First-principles data

formula  symmetry  system  method  surface energy γ [J/m2]
(110) calcium sulfate surface  F-43m, #216  film thickness 6.0 Å  PBEsol  0.16